Relaxed structures from a DFT study of interstitial Na at the threading edge (a-type) dislocation in SiC (P63mc)

They can include metastable forms and reference structures, such as a clean host or a free molecule. Learned potentials proposed many of the starting structures, and made any amorphous part.

The defect in the dipole's cell (C240NaSi240, charge -3), relaxed in r2SCAN:
481
Lattice="13.9724 -16.1839 0.0157 16.7774 16.1839 -0.0009 0 0 10.0766" pbc="T T T"
Si 8.991 -8.57 0.012
Si 7.482 -5.97 0.016
Si 10.499 -5.938 0.012
Si 5.958 -3.427 0.014
Si 3.015 -3.267 0.013
Si 8.903 -3.334 0.028
Si 11.844 -3.197 0.011
Si 9.943 -0.526 0.017
Si 16.002 -0.377 0.013
Si 23.391 -0.29 0.026
Si 7.652 2.075 0.036
Si 22.565 2.529 0.046
Si 19.818 2.564 0.045
Si 24.181 5.05 0.015
Si 18.186 5.116 0.017
Si 21.185 5.183 0.028
Si 16.621 7.728 0.005
Si 19.654 7.722 0.014
Si 22.725 7.681 0.014
Si 21.203 10.249 0.013
Si 18.176 10.344 0.006
Si 4.821 -0.771 0.074
Si 7.129 -0.819 0.129
Si 19.129 -0.253 0.13
C 14.824 -13.956 1.889
C 13.488 -11.267 1.892
C 16.614 -11.298 1.897
C 10.426 -11.245 1.888
C 8.99 -8.595 1.89
C 12.034 -8.604 1.892
C 15.111 -8.582 1.894
C 18.233 -8.558 1.896
C 21.331 -8.54 1.896
C 7.479 -6.005 1.888
C 10.503 -5.969 1.893
C 13.527 -5.906 1.894
C 16.615 -5.842 1.892
C 19.764 -5.708 1.896
C 22.896 -5.738 1.888
C 5.956 -3.453 1.878
C 8.919 -3.377 1.899
C 3.024 -3.263 1.893
C 11.852 -3.231 1.899
C 14.877 -3.168 1.898
C 24.635 -3.079 1.895
C 17.998 -3.046 1.904
C 21.38 -2.864 1.87
C 7.329 -0.788 1.929
C 4.679 -0.676 1.918
C 10.043 -0.555 1.887
C 1.84 -0.49 1.872
C 12.954 -0.458 1.886
C 15.925 -0.394 1.893
C 26.583 -0.411 1.885
C 29.61 -0.442 1.889
C 23.583 -0.305 1.867
C 18.844 -0.137 1.938
C 4.045 2.123 1.87
C 7.502 2.052 1.912
C 10.788 2.219 1.874
C 13.877 2.301 1.881
C 25.514 2.315 1.874
C 28.516 2.257 1.884
C 16.837 2.409 1.872
C 19.763 2.522 1.892
C 22.581 2.456 1.901
C 5.809 4.81 1.883
C 8.975 4.883 1.891
C 12.104 4.977 1.885
C 15.157 5.041 1.885
C 24.184 5.018 1.889
C 18.169 5.092 1.892
C 21.183 5.118 1.897
C 22.719 7.645 1.889
C 10.467 7.673 1.883
C 13.565 7.699 1.884
C 16.617 7.712 1.888
C 19.655 7.688 1.89
C 21.201 10.221 1.887
C 18.181 10.328 1.888
C 12.061 10.382 1.879
C 15.144 10.373 1.883
C 16.823 13.03 1.886
C 13.775 13.059 1.881
Si 13.207 -14.855 2.52
Si 11.917 -12.156 2.52
Si 15.009 -12.176 2.518
Si 10.495 -9.487 2.526
Si 13.561 -9.489 2.522
Si 16.667 -9.484 2.518
Si 19.788 -9.518 2.517
Si 8.994 -6.856 2.531
Si 5.947 -6.817 2.533
Si 12.026 -6.837 2.527
Si 15.092 -6.781 2.521
Si 18.219 -6.702 2.515
Si 21.327 -6.67 2.514
Si 7.454 -4.28 2.534
Si 4.458 -4.236 2.533
Si 10.42 -4.216 2.537
Si 13.405 -4.119 2.525
Si 16.502 -4.032 2.521
Si 26.146 -4.013 2.523
Si 22.96 -3.883 2.522
Si 19.729 -3.796 2.517
Si 3.202 -1.497 2.539
Si 11.562 -1.441 2.524
Si 14.524 -1.375 2.516
Si 17.591 -1.252 2.522
Si 24.97 -1.303 2.514
Si 28.034 -1.346 2.52
Si 5.551 1.008 2.506
Si 9.316 1.169 2.513
Si 2.338 1.266 2.505
Si 12.438 1.319 2.512
Si 15.463 1.391 2.514
Si 26.937 1.359 2.517
Si 18.374 1.54 2.503
Si 23.961 1.452 2.509
Si 4.191 3.924 2.497
Si 7.416 3.87 2.522
Si 10.591 4.015 2.505
Si 13.68 4.089 2.513
Si 25.649 4.075 2.52
Si 16.695 4.161 2.518
Si 19.696 4.234 2.543
Si 22.649 4.18 2.543
Si 8.925 6.712 2.508
Si 12.034 6.776 2.511
Si 15.101 6.81 2.518
Si 18.137 6.829 2.529
Si 21.182 6.832 2.536
Si 24.226 6.754 2.53
Si 19.672 9.415 2.53
Si 10.476 9.496 2.504
Si 13.59 9.481 2.512
Si 16.647 9.467 2.522
Si 15.266 12.145 2.515
Si 18.276 12.081 2.525
Si 17.078 14.807 2.513
Si 6 -1.733 2.555
Si 8.739 -1.628 2.557
Si 21.875 -0.977 2.556
Si 21.132 1.45 2.606
C 22.186 -1.398 4.261
C 13.231 -14.862 4.418
C 11.934 -12.163 4.416
C 15.019 -12.176 4.417
C 10.501 -9.497 4.417
C 13.567 -9.493 4.418
C 16.668 -9.483 4.42
C 19.787 -9.53 4.425
C 8.996 -6.869 4.415
C 12.026 -6.85 4.419
C 5.945 -6.827 4.413
C 15.089 -6.788 4.421
C 18.217 -6.712 4.423
C 21.327 -6.695 4.423
C 4.463 -4.251 4.402
C 7.454 -4.311 4.406
C 10.417 -4.244 4.418
C 13.391 -4.139 4.419
C 16.491 -4.044 4.426
C 23.019 -4.021 4.428
C 26.178 -4.028 4.424
C 19.743 -3.82 4.421
C 6.016 -1.773 4.372
C 8.764 -1.703 4.423
C 3.23 -1.528 4.409
C 11.545 -1.478 4.414
C 14.483 -1.402 4.412
C 28.089 -1.361 4.415
C 17.499 -1.295 4.414
C 25.067 -1.32 4.409
C 5.374 1.059 4.387
C 9.424 1.196 4.39
C 2.325 1.272 4.411
C 12.427 1.308 4.415
C 15.415 1.38 4.419
C 23.989 1.42 4.4
C 26.973 1.351 4.413
C 18.279 1.622 4.402
C 21.097 1.61 4.428
C 7.405 3.829 4.409
C 4.181 3.937 4.403
C 10.591 4.016 4.407
C 13.665 4.078 4.414
C 25.662 4.063 4.415
C 16.668 4.173 4.416
C 22.664 4.191 4.421
C 19.661 4.273 4.421
C 8.922 6.697 4.41
C 12.039 6.765 4.41
C 15.096 6.808 4.413
C 18.126 6.839 4.413
C 21.18 6.832 4.413
C 24.231 6.753 4.416
C 19.673 9.41 4.408
C 10.499 9.456 4.409
C 13.602 9.474 4.41
C 16.652 9.464 4.409
C 15.291 12.134 4.406
C 18.291 12.067 4.404
C 17.118 14.789 4.407
Si 14.834 -13.965 5.039
Si 10.434 -11.257 5.043
Si 13.502 -11.275 5.039
Si 16.627 -11.305 5.031
Si 8.992 -8.599 5.049
Si 12.036 -8.61 5.044
Si 15.115 -8.588 5.038
Si 18.24 -8.577 5.033
Si 21.329 -8.566 5.032
Si 10.493 -5.974 5.05
Si 13.517 -5.913 5.042
Si 16.612 -5.849 5.038
Si 22.924 -5.806 5.034
Si 19.765 -5.727 5.024
Si 3.054 -3.269 5.039
Si 11.82 -3.242 5.044
Si 14.847 -3.173 5.039
Si 24.662 -3.089 5.026
Si 17.99 -3.047 5.038
Si 21.508 -2.975 4.975
Si 4.783 -0.667 5.006
Si 9.98 -0.565 5.046
Si 12.895 -0.468 5.045
Si 29.665 -0.452 5.046
Si 15.858 -0.391 5.049
Si 23.599 -0.364 4.969
Si 26.638 -0.424 5.035
Si 18.68 -0.049 5
Si 7.563 1.638 5.044
Si 4.016 2.12 5.008
Si 10.802 2.213 5.018
Si 28.536 2.245 5.04
Si 13.855 2.283 5.04
Si 25.515 2.29 5.039
Si 22.573 2.42 5.033
Si 19.727 2.534 5.05
Si 5.833 4.759 5.013
Si 8.94 4.818 5.011
Si 12.089 4.962 5.028
Si 15.139 5.037 5.04
Si 24.191 5.012 5.048
Si 18.149 5.102 5.05
Si 21.178 5.104 5.046
Si 10.469 7.64 5.022
Si 22.718 7.64 5.05
Si 13.564 7.691 5.033
Si 16.615 7.712 5.041
Si 19.656 7.686 5.047
Si 21.209 10.226 5.048
Si 18.193 10.325 5.04
Si 12.073 10.37 5.026
Si 15.157 10.369 5.034
Si 16.858 13.024 5.033
Si 13.81 13.054 5.025
Si 7.475 -6.009 5.052
Si 5.976 -3.44 5.055
Si 8.893 -3.388 5.058
Si 7.335 -0.77 5.117
Si 1.913 -0.497 5.05
Si 16.785 2.423 5.06
Na 21.084 -0.453 5.815
C 14.843 -13.961 6.934
C 13.495 -11.264 6.929
C 16.616 -11.301 6.927
C 10.433 -11.242 6.929
C 9.001 -8.576 6.93
C 12.035 -8.592 6.931
C 15.111 -8.581 6.932
C 18.233 -8.575 6.933
C 21.331 -8.554 6.934
C 7.481 -5.996 6.927
C 10.49 -5.946 6.932
C 13.519 -5.895 6.933
C 16.614 -5.845 6.936
C 19.753 -5.731 6.929
C 22.885 -5.743 6.937
C 5.942 -3.501 6.916
C 3.033 -3.282 6.911
C 8.858 -3.349 6.93
C 11.811 -3.219 6.929
C 14.856 -3.163 6.931
C 17.991 -3.063 6.938
C 24.61 -3.062 6.928
C 21.332 -2.852 6.914
C 5.1 -0.795 6.899
C 9.802 -0.554 6.94
C 2.022 -0.507 6.935
C 12.865 -0.465 6.932
C 15.893 -0.402 6.932
C 26.606 -0.415 6.925
C 29.676 -0.448 6.935
C 18.919 -0.268 6.889
C 23.531 -0.318 6.892
C 7.588 2.047 6.941
C 4.069 2.117 6.922
C 10.808 2.228 6.923
C 13.877 2.299 6.931
C 25.513 2.311 6.926
C 28.532 2.254 6.929
C 16.857 2.381 6.943
C 19.731 2.599 6.931
C 22.625 2.555 6.911
C 5.825 4.783 6.92
C 8.988 4.884 6.913
C 12.109 4.986 6.921
C 15.161 5.04 6.929
C 18.154 5.126 6.929
C 24.204 5.058 6.929
C 21.18 5.177 6.917
C 10.468 7.674 6.92
C 13.566 7.707 6.924
C 16.613 7.729 6.925
C 19.647 7.711 6.923
C 22.722 7.672 6.926
C 21.194 10.224 6.922
C 18.181 10.337 6.921
C 12.056 10.394 6.921
C 15.147 10.386 6.922
C 16.846 13.034 6.918
C 13.783 13.067 6.916
C 6.743 -0.856 6.979
Si 21.317 -4.764 7.545
Si 25.16 0.545 7.547
Si 5.846 2.895 7.539
Si 9.108 3.06 7.535
Si 7.384 5.754 7.539
Si 10.51 5.846 7.543
Si 8.901 8.588 7.544
Si 12.016 8.592 7.548
Si 13.634 11.287 7.548
Si 15.383 13.964 7.548
Si 16.509 -13.109 7.56
Si 13.346 -13.043 7.561
Si 11.984 -10.363 7.562
Si 15.078 -10.385 7.558
Si 18.23 -10.441 7.553
Si 8.958 -10.31 7.57
Si 7.486 -7.705 7.572
Si 10.516 -7.697 7.568
Si 13.563 -7.685 7.562
Si 16.662 -7.669 7.557
Si 19.778 -7.611 7.553
Si 5.953 -5.17 7.572
Si 8.957 -5.083 7.575
Si 11.961 -4.998 7.564
Si 15.021 -4.96 7.559
Si 18.134 -4.881 7.556
Si 24.49 -4.866 7.554
Si 4.574 -2.487 7.554
Si 7.319 -2.532 7.588
Si 10.231 -2.324 7.566
Si 13.246 -2.252 7.56
Si 16.315 -2.188 7.562
Si 26.261 -2.188 7.555
Si 19.468 -2.055 7.572
Si 23.096 -2.076 7.56
Si 3.749 0.335 7.561
Si 8.048 0.307 7.607
Si 0.557 0.45 7.553
Si 11.218 0.45 7.563
Si 14.279 0.52 7.569
Si 28.21 0.485 7.562
Si 17.274 0.613 7.575
Si 22.345 0.892 7.62
Si 12.275 3.19 7.555
Si 27.066 3.178 7.561
Si 15.312 3.264 7.571
Si 24.123 3.329 7.57
Si 18.244 3.4 7.583
Si 21.192 3.487 7.574
Si 13.608 5.919 7.555
Si 16.638 5.978 7.566
Si 19.658 5.997 7.572
Si 22.713 5.96 7.573
Si 21.188 8.517 7.568
Si 15.096 8.615 7.556
Si 18.143 8.596 7.563
Si 19.728 11.165 7.562
Si 16.705 11.266 7.555
Si 18.424 13.906 7.555
Si 20.063 0.949 7.654
C 5.958 -5.148 9.449
C 4.524 -2.481 9.439
C 3.561 0.369 9.435
C 11.341 0.473 9.446
C 25.052 0.559 9.437
C 12.321 3.213 9.449
C 27.035 3.192 9.445
C 15.357 3.281 9.449
C 24.09 3.323 9.445
C 21.2 3.518 9.443
C 7.384 5.77 9.449
C 10.528 5.869 9.449
C 13.626 5.932 9.449
C 12.018 8.604 9.447
C 15.097 8.621 9.449
C 13.619 11.295 9.445
C 16.689 11.274 9.45
C 18.375 13.917 9.447
C 15.337 13.971 9.444
C 14.436 -15.721 9.454
C 16.47 -13.092 9.46
C 13.311 -13.031 9.455
C 11.971 -10.355 9.454
C 15.063 -10.374 9.459
C 18.222 -10.431 9.462
C 8.946 -10.307 9.452
C 7.487 -7.695 9.452
C 10.519 -7.695 9.456
C 13.564 -7.675 9.458
C 16.662 -7.66 9.46
C 19.774 -7.597 9.461
C 22.875 -7.584 9.463
C 8.98 -5.083 9.459
C 11.981 -4.988 9.46
C 15.039 -4.948 9.459
C 18.145 -4.867 9.46
C 24.479 -4.856 9.456
C 21.314 -4.763 9.452
C 7.405 -2.526 9.457
C 10.297 -2.309 9.459
C 13.304 -2.237 9.458
C 16.374 -2.176 9.463
C 26.217 -2.182 9.457
C 23.04 -2.077 9.459
C 19.559 -2.046 9.486
C 8.301 0.362 9.461
C 14.378 0.537 9.454
C 28.137 0.495 9.452
C 17.429 0.619 9.452
C 22.044 0.849 9.484
C 20.406 0.879 9.5
C 5.83 2.877 9.451
C 9.156 3.099 9.453
C 18.298 3.389 9.45
C 16.657 5.979 9.452
C 19.664 6.01 9.452
C 22.715 5.973 9.45
C 21.192 8.526 9.451
C 18.14 8.601 9.451
C 19.713 11.168 9.452
Si 14.808 -13.955 10.077
Si 13.478 -11.259 10.079
Si 16.604 -11.299 10.077
Si 10.415 -11.233 10.081
Si 12.03 -8.586 10.082
Si 15.108 -8.574 10.077
Si 18.233 -8.572 10.074
Si 21.331 -8.548 10.076
Si 13.528 -5.882 10.081
Si 16.622 -5.833 10.075
Si 19.756 -5.732 10.074
Si 22.881 -5.733 10.07
Si 14.889 -3.141 10.082
Si 18.025 -3.041 10.086
Si 24.581 -3.049 10.078
Si 21.319 -2.892 10.069
Si 1.914 -0.49 10.067
Si 12.948 -0.441 10.081
Si 26.518 -0.399 10.077
Si 29.606 -0.435 10.081
Si 4.032 2.114 10.067
Si 10.847 2.24 10.068
Si 13.927 2.313 10.075
Si 25.469 2.319 10.074
Si 28.49 2.262 10.076
Si 16.922 2.385 10.079
Si 5.825 4.779 10.062
Si 9.004 4.898 10.071
Si 12.126 4.994 10.07
Si 15.182 5.047 10.078
Si 10.472 7.683 10.064
Si 13.569 7.713 10.071
Si 12.046 10.404 10.063
Si 15.138 10.392 10.073
Si 16.818 13.048 10.076
Si 13.752 13.08 10.068

The defect in the dipole's cell (C240NaSi240, charge -2, net moment 1 μB), relaxed in r2SCAN:
481
Lattice="13.9724 -16.1839 0.0157 16.7774 16.1839 -0.0009 0 0 10.0766" pbc="T T T"
Si 8.914 -3.338 0.008
Si 11.867 -3.194 0.016
Si 14.917 -3.13 0.026
Si 9.944 -0.524 0.02
Si 19.135 -0.24 0.024
Si 4.05 2.11 0.002
Si 7.638 2.096 0.025
Si 10.829 2.249 0.02
Si 13.902 2.337 0.037
Si 16.899 2.404 0.009
Si 8.998 4.915 0.003
Si 12.11 5.01 0.008
Si 4.816 -0.777 0.072
Si 7.12 -0.812 0.112
Si 12.948 -0.432 0.052
Si 16.013 -0.362 0.077
C 5.968 -3.479 1.846
C 23.55 -0.311 1.844
C 18.861 -0.098 1.799
C 22.576 2.442 1.833
C 19.73 2.536 1.837
C 14.851 -13.966 1.887
C 10.433 -11.252 1.873
C 13.501 -11.274 1.885
C 16.63 -11.312 1.898
C 9 -8.604 1.873
C 12.046 -8.604 1.885
C 15.123 -8.588 1.893
C 18.241 -8.571 1.896
C 21.339 -8.551 1.898
C 7.49 -6.02 1.871
C 10.513 -5.969 1.884
C 13.544 -5.898 1.896
C 16.634 -5.85 1.893
C 19.786 -5.748 1.89
C 22.907 -5.75 1.889
C 8.92 -3.377 1.885
C 3.036 -3.268 1.881
C 11.865 -3.223 1.905
C 14.907 -3.15 1.921
C 18.064 -3.115 1.855
C 24.639 -3.079 1.886
C 21.402 -2.907 1.865
C 7.312 -0.776 1.933
C 4.69 -0.683 1.923
C 1.852 -0.495 1.865
C 10.035 -0.549 1.898
C 12.965 -0.447 1.933
C 26.578 -0.412 1.874
C 29.616 -0.444 1.882
C 4.103 2.098 1.889
C 7.488 2.051 1.906
C 10.752 2.218 1.909
C 13.844 2.33 1.912
C 25.509 2.308 1.855
C 28.527 2.252 1.874
C 16.81 2.432 1.875
C 5.816 4.811 1.887
C 8.967 4.884 1.902
C 12.083 4.989 1.899
C 24.187 5.008 1.86
C 15.139 5.056 1.888
C 18.155 5.103 1.868
C 21.178 5.11 1.865
C 22.724 7.633 1.867
C 10.466 7.677 1.887
C 13.559 7.707 1.885
C 16.614 7.719 1.878
C 19.656 7.683 1.87
C 21.209 10.208 1.867
C 18.188 10.327 1.876
C 12.065 10.388 1.876
C 15.147 10.378 1.877
C 16.833 13.03 1.877
C 13.782 13.062 1.874
C 15.981 -0.365 1.965
Si 13.218 -14.86 2.512
Si 11.924 -12.162 2.51
Si 15.021 -12.183 2.512
Si 10.505 -9.495 2.512
Si 13.573 -9.493 2.516
Si 16.677 -9.492 2.517
Si 19.794 -9.512 2.518
Si 9.009 -6.87 2.516
Si 5.953 -6.836 2.514
Si 12.045 -6.835 2.521
Si 15.111 -6.781 2.52
Si 18.234 -6.714 2.517
Si 21.344 -6.689 2.516
Si 4.46 -4.258 2.509
Si 7.465 -4.305 2.512
Si 10.439 -4.218 2.524
Si 13.437 -4.105 2.534
Si 16.546 -4.029 2.526
Si 26.151 -4.006 2.518
Si 19.766 -3.86 2.524
Si 22.975 -3.901 2.521
Si 5.989 -1.777 2.508
Si 8.739 -1.634 2.524
Si 3.204 -1.506 2.527
Si 11.577 -1.436 2.541
Si 17.809 -1.344 2.523
Si 24.956 -1.3 2.509
Si 28.03 -1.344 2.513
Si 5.701 0.985 2.47
Si 9.271 1.17 2.514
Si 2.374 1.255 2.496
Si 12.421 1.333 2.54
Si 15.44 1.418 2.546
Si 23.945 1.444 2.488
Si 26.935 1.356 2.504
Si 18.35 1.539 2.473
Si 4.207 3.915 2.494
Si 7.413 3.892 2.5
Si 10.58 4.023 2.519
Si 13.661 4.113 2.532
Si 25.65 4.066 2.5
Si 16.684 4.18 2.513
Si 19.678 4.238 2.509
Si 22.645 4.17 2.505
Si 8.929 6.72 2.512
Si 24.232 6.741 2.508
Si 12.028 6.789 2.518
Si 15.097 6.821 2.517
Si 18.133 6.832 2.512
Si 21.182 6.819 2.512
Si 19.674 9.404 2.513
Si 10.483 9.5 2.506
Si 13.591 9.489 2.51
Si 16.648 9.47 2.513
Si 15.269 12.147 2.508
Si 18.28 12.075 2.513
Si 17.08 14.804 2.505
Si 14.589 -1.348 2.573
Si 21.901 -1.079 2.562
Si 21.107 1.523 2.567
C 18.225 -1.542 4.242
C 5.97 -1.864 4.325
C 22.193 -1.413 4.291
C 13.268 -14.865 4.412
C 11.948 -12.169 4.405
C 15.038 -12.189 4.413
C 10.516 -9.5 4.404
C 13.581 -9.5 4.412
C 16.68 -9.5 4.419
C 19.797 -9.535 4.427
C 9.015 -6.874 4.4
C 5.952 -6.841 4.394
C 12.047 -6.843 4.413
C 15.106 -6.792 4.42
C 18.236 -6.738 4.424
C 21.363 -6.743 4.424
C 4.457 -4.283 4.382
C 7.469 -4.333 4.389
C 10.44 -4.24 4.408
C 13.429 -4.109 4.429
C 16.547 -4.046 4.428
C 19.836 -3.971 4.428
C 23.042 -4.027 4.426
C 26.19 -4.02 4.418
C 8.767 -1.71 4.404
C 3.249 -1.528 4.401
C 11.533 -1.46 4.434
C 28.098 -1.358 4.408
C 25.059 -1.308 4.399
C 5.644 1.058 4.413
C 9.234 1.172 4.432
C 2.41 1.258 4.407
C 12.34 1.329 4.446
C 26.989 1.35 4.399
C 23.988 1.42 4.376
C 15.278 1.533 4.447
C 18.24 1.579 4.363
C 21.125 1.696 4.352
C 4.21 3.92 4.404
C 7.404 3.862 4.414
C 10.563 4.011 4.424
C 13.618 4.134 4.431
C 25.671 4.06 4.395
C 16.65 4.207 4.408
C 22.678 4.209 4.382
C 19.639 4.264 4.386
C 8.93 6.694 4.415
C 12.026 6.781 4.417
C 15.09 6.825 4.41
C 18.123 6.846 4.396
C 21.178 6.822 4.389
C 24.245 6.754 4.394
C 19.673 9.4 4.391
C 10.51 9.462 4.41
C 13.606 9.483 4.407
C 16.656 9.47 4.4
C 15.301 12.138 4.399
C 18.301 12.067 4.393
C 17.136 14.789 4.4
C 14.539 -1.352 4.472
Si 14.877 -13.973 5.035
Si 10.442 -11.265 5.028
Si 13.512 -11.283 5.031
Si 16.634 -11.316 5.031
Si 9.005 -8.609 5.032
Si 12.05 -8.612 5.035
Si 15.125 -8.592 5.035
Si 18.242 -8.579 5.035
Si 21.345 -8.572 5.038
Si 7.488 -6.04 5.036
Si 10.513 -5.982 5.041
Si 13.543 -5.901 5.042
Si 16.635 -5.851 5.037
Si 19.814 -5.789 5.026
Si 22.937 -5.809 5.035
Si 5.966 -3.525 5.041
Si 8.914 -3.431 5.049
Si 3.061 -3.284 5.027
Si 18.154 -3.143 5.017
Si 24.67 -3.08 5.019
Si 21.531 -3.004 5.006
Si 4.803 -0.699 4.996
Si 1.926 -0.505 5.047
Si 29.674 -0.455 5.039
Na 20.396 -0.385 4.978
Si 23.56 -0.365 4.981
Si 26.634 -0.424 5.024
Si 7.483 2.011 5.041
Si 4.102 2.111 5.016
Si 28.553 2.24 5.029
Si 25.517 2.283 5.017
Si 22.58 2.444 4.992
Si 16.759 2.457 5.038
Si 19.7 2.502 4.995
Si 5.816 4.8 5.025
Si 8.962 4.861 5.029
Si 12.067 4.991 5.044
Si 24.198 5.011 5.021
Si 15.123 5.058 5.043
Si 18.143 5.108 5.03
Si 21.169 5.084 5.011
Si 22.721 7.619 5.028
Si 10.474 7.659 5.029
Si 13.562 7.703 5.034
Si 16.615 7.717 5.032
Si 19.656 7.674 5.028
Si 21.208 10.193 5.032
Si 18.198 10.32 5.028
Si 12.081 10.381 5.024
Si 15.162 10.373 5.028
Si 16.865 13.021 5.025
Si 13.817 13.058 5.018
Si 11.849 -3.236 5.052
Si 14.914 -3.143 5.057
Si 7.286 -1.036 5.101
Si 9.963 -0.563 5.074
Si 12.89 -0.447 5.082
Si 10.722 2.213 5.055
Si 13.758 2.364 5.073
Si 15.695 -0.13 5.238
Si 17.953 -0.079 5.167
C 14.867 -13.968 6.93
C 13.505 -11.272 6.922
C 16.626 -11.31 6.927
C 10.44 -11.249 6.914
C 9.009 -8.586 6.914
C 12.046 -8.597 6.922
C 15.12 -8.589 6.929
C 18.238 -8.584 6.935
C 21.336 -8.559 6.939
C 7.492 -6.006 6.911
C 10.505 -5.95 6.923
C 13.533 -5.895 6.934
C 16.623 -5.857 6.935
C 19.769 -5.765 6.93
C 22.892 -5.747 6.937
C 5.963 -3.504 6.903
C 8.881 -3.356 6.915
C 3.05 -3.283 6.898
C 11.827 -3.216 6.936
C 14.868 -3.165 6.946
C 18.01 -3.094 6.927
C 24.616 -3.064 6.921
C 21.337 -2.872 6.914
C 5.137 -0.789 6.87
C 6.773 -0.813 6.887
C 2.045 -0.51 6.93
C 9.785 -0.548 6.95
C 26.615 -0.416 6.916
C 29.691 -0.45 6.927
C 18.746 -0.276 6.912
C 23.557 -0.337 6.877
C 4.104 2.112 6.919
C 7.569 2.088 6.939
C 28.544 2.248 6.918
C 25.515 2.301 6.904
C 16.812 2.385 6.933
C 22.608 2.525 6.868
C 19.705 2.581 6.872
C 5.825 4.792 6.927
C 8.982 4.9 6.926
C 12.085 5.001 6.937
C 24.202 5.042 6.903
C 15.142 5.052 6.93
C 18.144 5.122 6.91
C 21.173 5.159 6.884
C 10.466 7.685 6.926
C 13.562 7.714 6.924
C 16.613 7.731 6.916
C 19.649 7.705 6.905
C 22.726 7.659 6.905
C 21.205 10.217 6.906
C 18.19 10.336 6.908
C 12.062 10.4 6.919
C 15.153 10.388 6.916
C 16.859 13.033 6.909
C 13.793 13.069 6.909
C 12.814 -0.449 6.968
C 10.761 2.239 6.952
C 13.815 2.321 6.97
C 15.735 -0.388 7.106
Si 8.957 -10.326 7.55
Si 18.151 -4.897 7.547
Si 24.494 -4.86 7.55
Si 21.318 -4.77 7.545
Si 4.588 -2.497 7.54
Si 26.263 -2.188 7.546
Si 23.085 -2.079 7.535
Si 19.457 -2.046 7.541
Si 0.567 0.445 7.548
Si 25.155 0.536 7.534
Si 22.281 0.817 7.485
Si 20.017 0.889 7.51
Si 27.066 3.168 7.545
Si 24.107 3.303 7.535
Si 21.171 3.455 7.526
Si 7.383 5.773 7.55
Si 22.707 5.938 7.545
Si 19.655 5.982 7.548
Si 21.192 8.501 7.55
Si 12.018 8.604 7.55
Si 18.146 8.589 7.549
Si 19.736 11.155 7.549
Si 13.64 11.291 7.543
Si 16.711 11.263 7.546
Si 18.433 13.9 7.546
Si 15.389 13.961 7.54
Si 13.355 -13.05 7.553
Si 16.52 -13.112 7.56
Si 11.989 -10.371 7.552
Si 15.082 -10.389 7.555
Si 18.227 -10.432 7.558
Si 7.49 -7.725 7.553
Si 10.525 -7.708 7.557
Si 13.573 -7.687 7.558
Si 16.668 -7.671 7.556
Si 19.783 -7.616 7.557
Si 22.876 -7.587 7.564
Si 5.965 -5.189 7.557
Si 8.971 -5.103 7.564
Si 11.98 -5.002 7.564
Si 15.04 -4.96 7.564
Si 7.352 -2.552 7.567
Si 10.255 -2.33 7.569
Si 13.266 -2.238 7.578
Si 16.309 -2.173 7.585
Si 3.761 0.338 7.559
Si 8.082 0.335 7.589
Si 11.203 0.461 7.587
Si 28.214 0.479 7.552
Si 17.186 0.62 7.641
Si 5.834 2.925 7.565
Si 9.107 3.095 7.565
Si 12.243 3.212 7.584
Si 15.279 3.275 7.577
Si 18.225 3.384 7.552
Si 10.506 5.871 7.558
Si 13.598 5.93 7.561
Si 16.633 5.977 7.557
Si 15.098 8.617 7.551
Si 14.208 0.534 7.661
C 13.324 -13.039 9.448
C 11.979 -10.36 9.445
C 8.95 -10.317 9.433
C 7.493 -7.705 9.434
C 10.526 -7.698 9.445
C 5.968 -5.157 9.429
C 8.987 -5.084 9.447
C 18.162 -4.892 9.445
C 4.532 -2.482 9.424
C 7.409 -2.511 9.432
C 26.221 -2.183 9.448
C 23.039 -2.086 9.442
C 3.577 0.366 9.428
C 8.279 0.377 9.444
C 0.475 0.458 9.432
C 28.141 0.491 9.443
C 25.047 0.552 9.425
C 22.021 0.833 9.382
C 20.387 0.886 9.382
C 27.039 3.184 9.431
C 24.086 3.312 9.409
C 18.275 3.393 9.421
C 21.185 3.512 9.396
C 16.645 5.985 9.442
C 19.66 6.006 9.427
C 22.714 5.963 9.423
C 21.197 8.518 9.431
C 12.015 8.611 9.448
C 15.095 8.624 9.444
C 18.142 8.6 9.438
C 19.722 11.163 9.438
C 13.623 11.297 9.44
C 16.695 11.273 9.441
C 18.385 13.912 9.438
C 15.345 13.969 9.436
C 16.493 -13.103 9.463
C 15.073 -10.382 9.456
C 18.226 -10.436 9.465
C 13.574 -7.676 9.456
C 16.67 -7.667 9.459
C 19.78 -7.612 9.462
C 22.874 -7.583 9.466
C 11.993 -4.985 9.46
C 15.054 -4.943 9.467
C 24.482 -4.856 9.452
C 21.319 -4.775 9.451
C 10.304 -2.305 9.459
C 13.318 -2.224 9.477
C 16.4 -2.171 9.488
C 19.573 -2.051 9.455
C 11.324 0.486 9.469
C 14.343 0.573 9.531
C 17.393 0.651 9.483
C 5.835 2.883 9.463
C 9.138 3.111 9.472
C 12.285 3.229 9.477
C 15.328 3.295 9.457
C 7.382 5.772 9.456
C 10.514 5.881 9.461
C 13.61 5.941 9.455
Si 22.55 2.506 10.048
Si 14.818 -13.962 10.074
Si 13.485 -11.264 10.072
Si 16.612 -11.303 10.077
Si 10.418 -11.242 10.066
Si 8.999 -8.582 10.071
Si 12.041 -8.589 10.074
Si 15.119 -8.578 10.075
Si 18.238 -8.573 10.075
Si 21.333 -8.544 10.079
Si 7.491 -5.987 10.075
Si 10.514 -5.942 10.079
Si 13.547 -5.879 10.082
Si 16.639 -5.835 10.076
Si 19.766 -5.747 10.07
Si 22.884 -5.73 10.07
Si 5.963 -3.441 10.061
Si 3.018 -3.276 10.075
Si 18.057 -3.065 10.062
Si 24.58 -3.046 10.068
Si 21.323 -2.898 10.054
Si 1.915 -0.498 10.059
Si 26.51 -0.402 10.066
Si 29.606 -0.439 10.073
Si 23.358 -0.292 10.062
Si 25.461 2.311 10.053
Si 28.492 2.255 10.066
Si 19.798 2.552 10.059
Si 5.825 4.795 10.065
Si 24.18 5.035 10.062
Si 15.169 5.058 10.079
Si 18.177 5.115 10.07
Si 21.179 5.169 10.072
Si 10.468 7.696 10.069
Si 13.564 7.721 10.072
Si 16.618 7.73 10.072
Si 19.654 7.713 10.071
Si 22.727 7.665 10.069
Si 21.208 10.235 10.071
Si 18.179 10.338 10.07
Si 12.046 10.412 10.061
Si 15.139 10.394 10.066
Si 16.82 13.044 10.067
Si 13.753 13.081 10.06
